First-principles data

K2In2SnO6 (C2/m); HSE06; formation energy: -1.66 eV/atom
BeNi₂CoSi₂ (P-3m1, no. 164); r2SCAN; theoretical bandgap energy: 0.00 eV
orthorhombic MgGeN2 (Pna21); r2SCAN; crystal density: 4.42 g cm⁻³; energy relative to competing phases: -255 meV per atom; atomization energy per atom: 4.53 eV/atom [experimental value: density = 4.41 g/cm³ (X-ray density, X-ray powder diffraction)]
NiAgKF₆ (F-43m, no. 216); r2SCAN+U; crystal density: 4.44 g cm⁻³; energy relative to competing phases: 126 meV per atom